Computed values

Within harmonic transition-state theory on rev-vdW-DF2, the surface reaction CH₃C(O)CC(CH)O* + O* ⟶ CH₂C(O)CC(CH)O* + OH* on the Mo(110) slab (remark: this method missed its lab check on barriers) is found to have a log10 of the site-normalized forward rate constant in s⁻¹ at unit coverages, 200 °C of -3.1, a log10 of the site-normalized forward rate constant in s⁻¹ at unit coverages, 300 °C of -0.3, a log10 of the site-normalized forward rate constant in s⁻¹ at unit coverages, 400 °C of 1.6 and a log10 of the backward rate constant in site⁻¹ s⁻¹ at 300 °C and unit coverages of 9.2.

the elementary step RhCl(CO)₂* + * → RhCl(CO)* + CO* on Rh(111) was studied in harmonic transition-state theory on r2SCAN+rVV10//rev-vdW-DF2 (remark: the same calculation in rev-vdW-DF2 missed its lab check on barriers; the slab's lower magnetic state isn't used), where its log10 of the forward rate coefficient in s⁻¹ at 200 °C equals 9.8, its log10 of the forward rate coefficient in s⁻¹ at 300 °C equals 10.4, its log10 of the forward rate coefficient in s⁻¹ at 400 °C equals 10.8, its log10 of the backward rate constant in site⁻¹ s⁻¹ at 300 °C and unit coverages equals 7.2 and its log10 of the reactive sticking coefficient at 300 °C equals 0.0.

Within harmonic transition-state theory on r2SCAN+rVV10//rev-vdW-DF2, Ru(CH₂CHCH₂)₂(ads) → Ru(CH₂CHCH₂)(CH₂CHCH)(ads) + H(ads) on the Ru(0001) surface (remark: the same calculation in rev-vdW-DF2 missed its lab check on barriers; the barrier may be far too high, as the path may not begin at the reactant's lowest pose) is found to have a log10 of the forward rate coefficient in s⁻¹ at 200 °C of 8.2, a log10 of the forward rate coefficient in s⁻¹ at 300 °C of 9.1, a log10 of the forward rate coefficient in s⁻¹ at 400 °C of 9.8 and a log10 of the backward rate constant in site⁻¹ s⁻¹ at 300 °C and unit coverages of 3.2.

Within harmonic transition-state theory on r2SCAN+rVV10//rev-vdW-DF2, the surface reaction NH* → H* + N* on the Si-terminated MnP-type RhSi(011) surface (axes b < a < c) (remark: the same calculation in rev-vdW-DF2 missed its lab check on barriers) is found to have a log10 of the forward rate coefficient in s⁻¹ at 200 °C of -3.9, a log10 of the forward rate coefficient in s⁻¹ at 300 °C of -0.9, a log10 of the forward rate coefficient in s⁻¹ at 400 °C of 1.2 and a log10 of the backward rate constant in site⁻¹ s⁻¹ at 300 °C and unit coverages of 3.9.

Within harmonic transition-state theory on RPBE//rev-vdW-DF2, the dissociation of Ir(cyclo[C(CH₂)CHCHCHCH])(CHD)* into Ir(CHD)* and cyclo[C(CH₂)CHCHCHCH]* on the Ir(211) surface (chd: 1,3-cyclohexadiene) (remark: a pose with a barely broken bond is lower; an earlier saddle may be higher) is found to have a log10 of the forward rate coefficient in s⁻¹ at 200 °C of 12.3, a log10 of the forward rate coefficient in s⁻¹ at 300 °C of 12.5 and a log10 of the forward rate coefficient in s⁻¹ at 400 °C of 12.7.